Compound  Space group  Case  Theory  Remark  Valence band maximum below the vacuum level [eV]
strontium indium selenide (SrIn<sub>2</sub>Se<sub>4</sub>)  #70  (011) face, top layer 4 Se, then In, In and 2 Sr, from the bulk band edges  r2SCAN+rVV10  -  6.3
bismuth manganese tin oxide (BiMnSnO<sub>6</sub>)  #102  (210) face, top layer O, then O, O (out of BiMnSnO<sub>2</sub>) and BiMnSn, from the bulk band edges  r2SCAN meta-GGA  -  6.3
MgCdTe2  I-42d  (102) surface, ending in MgCdTe2 over MgCdTe2, from the bulk band edges  HSE06 hybrid DFT  -  6.1
calcium titanium oxide (CaTi<sub>5</sub>O<sub>11</sub>)  #62  (010) face, top layer O, then O and Ti<sub>2</sub>O, from the bulk band edges  r2SCAN meta-GGA  -  7.2
Al<sub>2</sub>TiO<sub>5</sub> (aluminium titanate)  #36  (110) face, top layer 2 O, then O, from the bulk band edges  r2SCAN meta-GGA  -  7.3
hexagonal FeInO<sub>3</sub>  -  (10-11) face, top layer a half-occupied layer of In, then 2 O, from the bulk band edges  HSE06 hybrid DFT  -  6.1
C<sub>2</sub>H<sub>12</sub>N<sub>6</sub>O<sub>6</sub>S<sub>2</sub>Zn  #43  (100) face, top layer H, then N (out of NO), 2 H (out of H<sub>3</sub>N), CNS (out of CNSO), O (out of CNSO), O, H, HN (out of H<sub>3</sub>N), O (out of NO), H, ZnH<sub>2</sub> and NO, from the bulk band edges  r2SCAN+rVV10  -  6.0
BeZnGe<sub>2</sub>As<sub>4</sub>  #82  (110) face, top layer As, then ZnGe, from the bulk band edges  r2SCAN meta-GGA  -  5.1
Ag<sub>2</sub>CdSiSe<sub>2</sub>S<sub>2</sub>  #42  (010) face, top layer a half-occupied layer of Ag, then Se, from the bulk band edges  r2SCAN meta-GGA  -  5.8
α-lanthanum metaborate  -  (110) face, top layer O, then O and B, from the bulk band edges  HSE06 hybrid DFT  -  8.5
BaAgSeF  P4/nmm  (100) surface, ending in BaAgSeF over BaAgSeF, from the bulk band edges  r2SCAN meta-GGA  -  4.2
BeS (beryllium sulphide)  #186  (11-20) face, top layer BeS, then BeS, from the bulk band edges  HSE06 hybrid DFT  -  7.1
Aurivillius-phase SBT  #36  (110) face, top layer BiO, then O, from the bulk band edges  HSE06 hybrid DFT  -  7.4
spinel nickel germanate  -  (111) face, top layer a half-occupied layer of Ni, then 4 O, from the bulk band edges  r2SCAN+U  -  4.9
V(PO<sub>4</sub>)F (vanadium fluorophosphate)  #2  (011) face, top layer O, then F and PO, from the bulk band edges  r2SCAN+U  -  7.6
bismuth molybdenum oxide (Bi<sub>14</sub>Mo<sub>5</sub>O<sub>36</sub>)  #5  (100) face, top layer O, then Bi, O and MoO<sub>2</sub>, from the bulk band edges  r2SCAN meta-GGA  -  6.6
MgHg4S5  P3m1  (10-10) surface, ending in Hg5S5 over Mg2Hg3S5, from the bulk band edges  HSE06 hybrid DFT  -  6.2
EuBi<sub>2</sub>O<sub>4</sub>Br  #123  (001) face, top layer a half-occupied layer of Br, then Bi, from the bulk band edges  HSE06 hybrid DFT  -  7.4
Dy4B4O11F2  C2/c  (20-1) surface, ending in BO (out of BOF) over F (out of BOF), O, O, O, B, DyO, Dy2O, DyO, B, O, O, O, BOF, BOF and O, from the bulk band edges  r2SCAN meta-GGA  4f levels left out  7.1
PdS<sub>2</sub>O<sub>7</sub> (palladium(II) disulfate)  #14  (100) face, top layer Pd, then a half-occupied layer of O and O, from the bulk band edges  r2SCAN meta-GGA  -  7.9
CaCrP<sub>2</sub>O<sub>7</sub>  #2  (100) face, top layer O, then O, O and Ca, from the bulk band edges  HSE06 hybrid DFT  -  6.3
Sr<sub>6</sub>Pt(CN<sub>2</sub>)<sub>2</sub>N<sub>3</sub>  #18  (110) face, top layer 2 Sr, then N, C, Sr, N, 2 N, N, Sr, C, N, 2 Sr, Sr, N, Sr, N and 2 N, from the bulk band edges  r2SCAN meta-GGA  -  2.5
zinc indium oxide (Zn<sub>3</sub>In<sub>2</sub>O<sub>6</sub>)  #11  (001) face, top layer 3 O, then 3 Zn, from the bulk band edges  r2SCAN meta-GGA  -  6.4
silver copper indium telluride (AgCu<sub>3</sub>In<sub>4</sub>Te<sub>8</sub>)  #1  (102) face, top layer 2 Te, then AgCuIn<sub>2</sub>, from the bulk band edges  HSE06 hybrid DFT  -  5.2
Sr<sub>2</sub>VO(AsO<sub>4</sub>)<sub>2</sub>  #9  (10-1) face, top layer O, then O and O, from the bulk band edges  r2SCAN+U  -  5.9
gallium rhodium oxide (GaRhO<sub>3</sub>)  #148  (0001) face, top layer Ga, then 3 O, from the bulk band edges  HSE06 hybrid DFT  -  6.8
Ag2MgGeTe4  I-42m  (001) surface, ending in half a plane of Ag over 2 Te, from the bulk band edges  HSE06 hybrid DFT  -  5.1
silver magnesium titanium selenide (Ag<sub>2</sub>MgTiSe<sub>4</sub>)  #82  (001) face, top layer a half-occupied layer of AgMg, then 2 Se, from the bulk band edges  r2SCAN+rVV10  -  6.5
Na<sub>2</sub>PdCl<sub>4</sub> (sodium tetrachloropalladate(II))  #130  (100) face, top layer Cl, then Na, from the bulk band edges  HSE06 hybrid DFT  -  6.3
MgHgS2  P3m1  (10-10) surface, ending in MgS over HgS, from the bulk band edges  HSE06 hybrid DFT  -  6.3
Te<sub>2</sub>SO<sub>7</sub>  #31  (100) face, top layer O, then Te, from the bulk band edges  HSE06 hybrid DFT  -  7.7
BaRh<sub>2</sub>Ge<sub>4</sub>S<sub>6</sub>  #61  (010) face, top layer a half-occupied layer of Ba, then S, from the bulk band edges  r2SCAN meta-GGA  -  2.4